At the hybrid DFT (HSE06) level, Y2Sc2CAs2 (space group I4/mmm) (lattice fixed to that of Y2Sc2CSb2) shows a computed energy gap of 0.00 eV.
At the DFT (PBEsol) level, Cu2ZnZrSe4 (space group I-42m) (under +4.5% shear between [001] and [100]) shows a computed minimum vertical band gap of 0.830 eV.
At the r2SCAN-L level, CsSnTeS2 (space group P1) shows a computed minimum vertical band gap of 1.423 eV.
According to r2SCAN+SOC, Pb2MgSSe2 (space group Imm2) has a computed energy gap of 0.41 eV.
According to rVV10, HfIn3N4 (space group Pm-3m) (ε_biax = +0.8% in the (110) plane) has a cell volume per atom of 13.5 Å3/atom.
According to DFT (r2SCAN), Ti6Al2O (space group P-3m1) has a cell volume per atom of 15.0 Å3/atom.
According to DFT (r2SCAN), Hf4ZrN4 (space group I4/m) has a frequency of the lowest Γ-point optical mode (negative values denote imaginary frequencies) of 123.0 1/cm.
According to hybrid DFT (HSE06), AgCu2Al (space group P-6m2) has an electronic density of states near the Fermi level (within about 0.2 eV) of 0.147 states/eV per atom.
According to PET-MAD-S 1.6 (machine-learned potential), K2LiAs (space group R3m) has a formation energy per atom of -0.53 eV atom⁻¹.
According to PET-MAD-S 1.6 (machine-learned potential), MgK2ZnH5F (space group I4mm) has a K_0 of 41 GPa.
At the optPBE-vdW level, WMoS3Te (space group P3m1) (remark: without LO-TO splitting) shows an ω_max(Γ) of 433 1/cm.
At the DFT (r2SCAN) level, Na2ThPbSeS3 (space group Pm) shows a theoretical density of 5.299 g/cm3, a mean nearest-neighbour (NN) spacing of 2.862 Å, a cell parameter a of 7.104 Å, a lattice constant b of 4.217 Å, a unit-cell parameter c of 7.344 Å and an angle between the a and c axes of the conventional cell of 109.8 deg.
According to hybrid DFT (HSE06), Y2SbO2 (space group I4/mmm) has a K_0 of 79 GPa.
According to AM05, AgFeI4 (space group I-4) (remark: not the ground state) has a cell volume per atom of 36.8 Å3/atom.
At the DSH level, NaMg2AlS4 (space group I-42m) (ε_biax = +1.2% in the (100) plane) shows a computed minimum vertical band gap of 5.536 eV.
At the MS-PBEl level, LaNi (space group R-3m) shows a cell volume per atom of 26.1 Å3/atom.
At the DFT (PBEsol) level, Zr4InB2Se (space group P-6m2) (on the lattice of Zr4InC2Se) shows a phonon-limited in-plane resistivity ρ_ab at 300 K of 32.74 micro-ohm cm, a ρ_c (phonon-limited, 300 K) of 148.8 micro-ohm cm, an electron-phonon mass enhancement parameter λ of 0.549 and an electronic mean free path ℓ at 300 K of 4.075 nm.
According to DFT (r2SCAN), K2LiP (space group R3m) has a formation energy per atom of -0.43 eV atom⁻¹.
According to DFT (r2SCAN), SrAg2GaGe (space group I4mm) has a formation energy per atom of -0.36 eV atom⁻¹.
At the hybrid DFT (HSE06) level, CaHgO2 (space group R-3m) (ε_[11-20] = +1.5%, uniaxial) shows a computed energy gap of 3.87 eV.
At the PET-OMat-S (machine-learned potential) level, ScGe2SbSe4S (space group Cm) (remark: doubtful: the cell and its end members may not have kept one structure) shows a ScGe2SbSe5–ScGe2SbS5 mixing energy (Cm endmembers as reference) of 0.129 meV atom⁻¹.
At the evGW0@r2SCAN level, Sr2CaSe3 (space group P-3m1) shows a computed energy gap of 4.03 eV.
According to DFT (PBEsol), ScIr2Ga (space group Fm-3m) (+1% biaxial strain in the (110) plane) has an electronic density of states near the Fermi level (within about 0.2 eV) of 0.114 states/eV per atom, a strain energy of 3.402 meV atom⁻¹ and a direction-averaged in-plane stress σ_ip (positive for tension) of 3.628 GPa.
At the DFT (LDA) level, Sn4Si3GeSe12 (space group P1) (remark: doubtful: it includes the strain energy of another functional's geometry) shows a formation energy per atom of -0.36 eV atom⁻¹.
According to hybrid DFT (HSE06), InGa2AlP4 (space group P-4m2) (ε_biax = +1% in the (001) plane) has a computed minimum vertical band gap of 2.151 eV.
According to DFT (PBEsol), Fr2CuF5 (space group P4/mmm) has a computed energy gap of 0.00 eV.
According to MACE-MPA-0 (machine-learned potential), K2YO6Cl (space group Fm-3m) (remark: without LO-TO splitting) has an ω_max(Γ) of 583 1/cm.
According to MACE-MPA-0 (machine-learned potential), LaRhBN (space group P4/nmm) has a frequency of the lowest Γ-point optical mode (negative values denote imaginary frequencies) of 84.51 1/cm.
At the hybrid DFT (HSE06) level, Ta4WTi (space group P4/mmm) shows an electronic density of states near the Fermi level (within about 0.2 eV) of 1.126 states/eV per atom.
According to DFT (r2SCAN), Na3Tl2Br5 (space group C2/m) has a cell volume per atom of 31.2 Å3/atom.
According to HISS+SOC, polonium dioxide (space group Fm-3m) has a computed energy gap of 2.14 eV.
At the DFT (PBEsol) level, LaAuZn2Ge (space group I4mm) shows a K_0 of 93 GPa.